Computed values

amorphous silicon oxycarbide with 9% C and no H (modelled as Si42C10O64), reaction Si-O + H2 → Si-H + H-O of one molecule with one Si-O bond, at one 1.61 Å bond picked as typical, with the attacked Si bonded to 4 O, and the leaving O to 2 Si at an angle of 121° to the bond by rev-vdW-DF2 on r2SCAN+rVV10 geometries (remark: the same calculation in r2SCAN+rVV10 missed its lab check on reaction energies; the glass is a bond-switching model; the attacked bond doesn't fully break) → Δ<sub>r</sub>E relative to the infinitely separated molecule and glass, negative if exoergic 1.62 eV
β-silicon nitride in No. 176, (C<sub>N</sub> + O<sub>i</sub>) complex, charge 0, spin 1/2, on the N site with 3 Si at a mean 1.74 Å, about Cs symmetry, nucleus: Si with 3 N at 1.72 to 1.73 Å and 1 C at 1.89 Å, 2.54 Å from the atom with the most spin, mean of 2 alike by r2SCAN on HSE06 geometries (remark: the isotropic part lacks core polarization) → isotropic ²⁹Si hyperfine parameter A<sub>iso</sub> -113 MHz, ²⁹Si dipolar hyperfine coupling T (A∥ = a<sub>iso</sub> + 2T) -10.1 MHz
interstitial H in amorphous InGaZnO4 (cooled at 3 K/ps) by DD-PBE0 (remark: a learned potential made the glass; not checked against measurements; some of its traps are shallow in r2SCAN, and may ionise in a larger cell) → inter-site SD of the energy change on going from the hydride to a hydroxyl beside two trapped electrons at net charge -1 0.36 eV
gas-phase dissociative ionization e⁻ + Mo(EtCp) → Mo⁺ + EtCp + 2 e⁻ by r2SCAN-D4//ωB97X-D3(BJ) (remark: not checked against measurements) → thermodynamic threshold (T = 0 K) 9.47 eV
α-quartz silicon dioxide in No. 154, (Sn<sub>Si</sub> + V<sub>O</sub>) complex, total magnetic moment 1 μB for q = -1 and 0 μB for q = -2 by DD-r2SCAN (remark: the same atoms are lower as another defect) → offset ΔQ of the potential energy curve minima for charge states -1 and -2 4.32 amu^½ Å, maximum ionic displacement between the -1 and -2 charge states 0.44 angstrom
benzotriazole adsorbed on amorphous HfO2 with 6.7 OH per nm², 0.84 intact molecules per nm² by r2SCAN+rVV10 (remark: one small patch, and a learned potential made the glass) → total Bader charge summed over the adsorbate atoms, net of nuclear charge 0.01 e, VL shift upon adsorption -0.65 eV
wurtzite AlN in P63mc, Al on N's site, charge 0, spin 1, about C3v symmetry, nucleus: Al with 4 Al at 2.29 to 2.33 Å, part of the defect and with the most spin by DD-PBE0 on HSE06 geometries (remark: the isotropic part lacks core polarization) → isotropic component of the aluminum-27 hyperfine interaction -7.54 MHz, axial part b of the aluminum-27 hyperfine interaction (A∥ = A<sub>iso</sub> + 2b) -31.1 MHz
bare Ru(0001), surface Ru atom (bonded to 9 Ru, and to 2 C and W of the adsorbate; 0.1 Å above the adsorbate-free surface's top heavy atom) beside intact adsorbed W(CO)6, coverage 0.99 per nm² by r2SCAN on r2SCAN+rVV10 geometries (remark: at best metastable, as a reacted form is lower) → Bader effective charge of ruthenium in the ground state 0.10 e, Bader atomic charge q(Ru) in the core-hole final state, hole charge counted -0.20 e
nickel-doped ZrO<sub>2</sub> in the polar Pca2_1 phase, Ni on 3.12% of cation sites with compensating V_O on 1.56% of O sites, no applied stress, random alloy modelled by one Zr<sub>31</sub>NiO<sub>63</sub> SQS, single-domain, axis convention: 1 the longest axis, 3 parallel to P on the fluorite-referenced branch by hybrid DFT (HSE06) (remark: not checked against measurements) → C11 331 GPa, C22 387 GPa, C33 388 GPa, C23 129 GPa, C13 98 GPa, C12 127 GPa
bond scission of adsorbed CH<sub>2</sub>N that gives CH<sub>2</sub>* and N* on iridium (111) by rev-vdW-DF2 (remark: this method missed its lab check) → energy barrier for the surface reaction from the adsorbed initial state 1.61 eV
gallium(III) nitride, (As<sub>N</sub> + V<sub>N</sub>) complex, charge 0, spin 1/2, about Cs symmetry, nucleus: Ga with 3 N at 1.95 to 1.97 Å and 1 Ga at 2.61 Å, 3.21 Å from the atom with the most spin by hybrid DFT (HSE06) (remark: the isotropic part lacks core polarization) → isotropic hyperfine parameter a(⁶⁹Ga) 463 MHz, anisotropic part (A∥ − a<sub>iso</sub>)/2 of the ⁶⁹Ga hyperfine interaction 26.6 MHz
bare molybdenum(110), reaction [C4H7O]* + Mo(PhEt)2 → [C4H7O]Mo(PhEt)* + PhEt (Mo(PhEt)2 = bis(ethylbenzene)molybdenum) at a full inhibitor layer of butanal (bound by butanal → C4H7O* + ½ H2; 5.9 per nm²), slab cell with a surface area of 1.54 nm² by rev-vdW-DF2//r2SCAN+rVV10 (remark: not checked against measurements; a higher saddle may lie on the way; from a constrained structure, not a true saddle; the true top may be higher) → transition-state energy referenced to the reactants at infinite separation 2.97 eV, surface reaction barrier starting from the adsorbed state 3.54 eV